| Crystal | Symmetry | Case | Method | Remark | Result |
|---|---|---|---|---|---|
| Fe-Ni compound Fe7Ni | Im-3m, cubic | - | r2SCAN | - | E_f -0.04 eV/atom |
| B5 Li3 O10 Sn1 | P-1, triclinic | - | r2SCAN | - | ρ 2.72 g/cm3; energy above the convex hull of competing phases 50 meV/atom; atomization energy per atom 5.95 eV/atom |
| B1 Mg3 N3 | P4/mmm, tetragonal | Li(i) defect | the study of a defect (r²SCAN, against HSE06's band edges) | - | ΔEf of the defect at midgap under optimal growth conditions for its formation 1.81 eV; interstitial formation energy at mid-gap (elemental reference) 1.50 eV |
| neodymium iron oxide (Nd3FeO6) | Cmc21, orthorhombic | - | r2SCAN | 4f moments left out; the magnetic order is undecided | net magnetization 0.50 μ_B/atom |
| Ce2NiGa10 | I4/mmm | (101) surface | r2SCAN | - | surface energy 0.99 J m⁻² |
| Cu1 Ga1 S1 Te1 | I212121, orthorhombic | - | r²SCAN+rVV10 | - | cell volume per atom 22.4 Å³ per atom |
| Ca-Pt-Al compound Ca3Pt4Al7 | I4/mmm, tetragonal | - | r2SCAN | - | K0 76 GPa |
| V-Zn compound V4Zn5 | I4/mmm, tetragonal | - | r²SCAN+rVV10 | - | ρ 7.23 g/cm3; energy above the convex hull of competing phases 17 meV/atom; atomization energy per atom 3.21 eV/atom; total density of states (TDOS) at EF 0.59 per eV per atom |
| LaPt2Zn4 | P42/mnm | (201) surface | r2SCAN | - | surface energy 1.23 J m⁻² |
| iron niobium oxide (FeNbO4) | C2/m, monoclinic | (110)-oriented surface | r2SCAN | - | surface energy 0.80 J m⁻² |
| Hf-Zn-Al compound HfZnAl | Cmmm, orthorhombic | - | r2SCAN | - | E_f -0.33 eV/atom |
| iron boride (FeB) | Cmcm, orthorhombic | (111)-oriented surface | r2SCAN | - | adsorption energy of the undissociated H2 molecule with the r²SCAN meta-GGA -0.09 eV |
| stannite Cu2CdSiTe4 | I-42m | - | r2SCAN | - | calculated E_gap 0.73 eV |
| zirconium boride (ZrB6) | Pm-3m, cubic | - | r2SCAN | - | E_f -0.07 eV/atom |
| tantalum niobium carbide (Ta2Nb3C4) | C2/m, monoclinic | - | PBEsol | - | E_f -0.66 eV/atom |
| Ca5CdO6 | C2/m | - | HSE06 | - | calculated Eg (direct) 4.90 eV; calculated band gap with SOC 4.74 eV |